r²SCAN gives Ti5B4N3 (No. 164) a calculated band gap of 0.00 eV.
r2SCAN+rVV10 gives TlMg2SbTe4 (No. 166) a net magnetic moment of 0.00 μB per atom.
r²SCAN gives Zr5Ir3C (P63/mcm) a net magnetic moment of 0.00 μB per atom.
r²SCAN gives NaBaP (No. 189) a highest vibration at Γ, without the longitudinal shift of 212 cm⁻¹, a frequency of the strongest infrared line of 161 cm⁻¹, a share of the strongest infrared line in the strength of all of 43 %, a strength of the strongest infrared line of 575 km/mol per formula unit and a strength per volume of all the infrared lines of 15.79 km/mol per Å³.